Q: What does r²SCAN give for GaHfF7 (#67)?
A: The magnetic moment per atom is 0.0 μB per atom.